Simulation summary

r2SCAN+SOC run on Ta4CdRh11 (Amm2), short dopant–dopant distance finished: DOS within ~0.4 eV of EF = 0.531 states/eV per atom
HSE06 run on ordered Ta0.5Nb0.5C (P-6m2), C-site B (B_{C}) (next to 3 Nb and 2 Ta), 1/16 substitution (remark: doubtful) finished: DOS within ~0.4 eV of EF = 0.307 states/eV per atom
HSE06 run on Sr2Ag4In3Al (P-4m2) finished: DOS within ~0.4 eV of EF = 0.430 states/eV per atom
HSEsol run on ordered Hf0.5Ti0.5Ni (R-3m), (11-20) surface, 8.3-Å-thick slab finished: calculated bandgap = 0.00 eV
PBEsol run on AgCuAu2Sn2 (Immm), (100) surface, 6.0-Å-thick slab (remark: doubtful) finished: DOS within ~0.2 eV of EF = 0.286 states/eV per atom
LDA+SOC run on Fe2Co (I4/mmm) finished: magnetic moment per atom = 2.29 Bohr magnetons per atom
HSE06 run on Ti2VGe2 (P4/mbm), (101) surface, 10.8-Å-thick slab finished: calculated bandgap = 0.00 eV
r2SCAN run on Ti5MnPt6 (Immm), (001) surface, 11.8-Å-thick slab (remark: doubtful) finished: surface energy γ = 2.24 J/m2
r2SCAN run on Fe5Ir (Cmmm), (100) surface, 4.0-Å-thick slab (remark: doubtful: it includes the strain energy of another functional's geometry) finished: surface energy γ = 2.48 J/m2
optB88-vdW run on NbSnS2Se2 (P-3m1), Sn-site In (In_{Sn}), 1/4 substitution finished: DOS within ~0.4 eV of EF = 0.428 states/eV per atom
r2SCAN+D3(BJ) run on 1T-zirconium(IV) sulfide finished: lattice parameter a = 3.671 Å, c-axis lattice parameter = 5.844 Å, volumetric mass density = 3.783 g/cm^3, average distance from each atom to its closest neighbor = 2.563 Å, avg. distance from Zr to its 6 NNs = 2.563 Å [measured: a = 3.662, c = 5.813 Å (octahedral coordination), density 3.82 g/cm³ (pycnometry)]
HSE06 run on SrTa4O11 (P6322), Ta-site Cd (Cd_{Ta}) (site 2 of 2), 1/8 substitution finished: calculated largest eigenvalue gap in the neighborhood of the Fermi level = 3.357 eV, calculated gap between the highest occupied and lowest unoccupied levels = 0.000 eV